Calculated properties

Interstitial Ta in 4H-SiC [P63mc] (4H polytype, charge +2, spin 1/2, about Cs symmetry, nucleus: C with 4 Si at 1.88 to 1.89 Å, 4.61 Å from the atom with the most spin, mean of 2 alike) was studied in PBEsol on HSE06 geometries, where its isotropic ¹³C hyperfine coupling a equals 8.78 MHz, its axial ¹³C hyperfine coupling b (A∥ = a + 2b) equals 0.79 MHz and its net spin on the atom (in its Voronoi cell) equals 0.009 electrons.